Cu4Ba3As4(601) surface [C2/m] | RPBE | adsorption energy of OH by RPBE: -1.46 eV | adsorption energy of OOH by RPBE: 2.11 eV | adsorption energy of OH less that of OOH by RPBE: -3.571 eV
stannite copper cadmium tin selenide(001) surface [I-42m] | RPBE (remark: relaxed again to a volume 9% larger than its try's) | adsorption energy of OH by RPBE: 1.49 eV | adsorption energy of OOH by RPBE: 4.58 eV | adsorption energy of OH less that of OOH by RPBE: -3.089 eV
Pd5PbSb [P4/mmm], (112) surface | RPBE | adsorption energy of OH by RPBE: 0.55 eV | adsorption energy of OOH by RPBE: 3.79 eV | adsorption energy of OH less that of OOH by RPBE: -3.245 eV
Pt2Te(11-22) surface [P63/mmc] | RPBE | adsorption energy of OH by RPBE: 1.11 eV | adsorption energy of OOH by RPBE: 4.32 eV | adsorption energy of OH less that of OOH by RPBE: -3.21 eV
In3AsSe2(010) surface [Immm] | RPBE | adsorption energy of OH by RPBE: 0.69 eV
Mg11Rh4In9 [Cmmm], (110) surface | RPBE (remark: relaxed again to a c axis 19% longer than its try's) | adsorption energy of OH by RPBE: -1.52 eV | adsorption energy of Cl by RPBE: -1.97 eV | adsorption energy of Cl less that of OH by RPBE: -0.447 eV
Ir3Si2(01-11) surface [P-3m1] | RPBE | adsorption energy of OH by RPBE: -1.02 eV | adsorption energy of OOH by RPBE: 2.58 eV | adsorption energy of OH less that of OOH by RPBE: -3.607 eV
Zn3Zr(10-10) surface [P63/mmc], slab: large | RPBE | adsorption energy of OH by RPBE: -0.42 eV
Zn5La [P6/mmm] | RPBE (remark: −0.97 eV and −1.34 eV on other faces) | adsorption energy of OH by RPBE: -1.84 eV
Pd5ZrSi [P4/mmm] | RPBE | adsorption energy of OH by RPBE: -0.93 eV | adsorption energy of H less that of OH by RPBE: 0.63 eV
Bi2Sn5In2(100) surface [C2/m] | RPBE (remark: relaxed again to an a axis 22% longer than its try's) | adsorption energy of OH by RPBE: 0.43 eV
ThSi2-type yttrium disilicide(112) surface, slab: large | RPBE | adsorption energy of OH by RPBE: -0.58 eV
Sn3PtBa [I4mm] | RPBE (remark: −0.60 eV on another face) | adsorption energy of OH by RPBE: -0.27 eV
GaTc2Ti3(001) surface [P4/mmm] | RPBE | adsorption energy of OH by RPBE: -1.56 eV | adsorption energy of Cl by RPBE: -2.16 eV | adsorption energy of Cl less that of OH by RPBE: -0.598 eV
Cu3IrLa2 [Pmmn] | RPBE | adsorption energy of OH by RPBE: -1.26 eV
Zn2Ca(10-10) surface [P63/mmc] | RPBE (remark: relaxed again to a volume 9% larger than its try's) | adsorption energy of OH by RPBE: -1.92 eV | adsorption energy of Cl by RPBE: -2.60 eV | adsorption energy of Cl less that of OH by RPBE: -0.687 eV
CuIrO4 [Cmmm], (010) surface | RPBE (remark: relaxed again to a b axis 21% longer than its try's) | adsorption energy of OH by RPBE: 2.08 eV
Al5Co6Fe(010) surface [Cmmm], slab: large | RPBE | adsorption energy of OH by RPBE: -0.27 eV
Ir3S8(02-21) surface [R-3] | RPBE | adsorption energy of OH by RPBE: 0.67 eV
Pd5Ta(010) surface [Cmmm], slab: large | RPBE | adsorption energy of OH by RPBE: 0.64 eV | adsorption energy of H2O by RPBE: -0.08 eV | adsorption energy of OH less that of H2O by RPBE: 0.72 eV
Al5NiY(001) surface [P4/mmm], slab: large | RPBE | adsorption energy of OH by RPBE: -1.21 eV
InPt2Ca2(11-1) surface [C2/c], slab: large | RPBE | adsorption energy of OH by RPBE: -1.59 eV
IrTiSi [Pnma] | RPBE (remark: −1.16 eV on another face) | adsorption energy of OH by RPBE: -0.912 eV
CuAl2-type iron distannide(101) surface, slab: large | RPBE | adsorption energy of OH by RPBE: 0.13 eV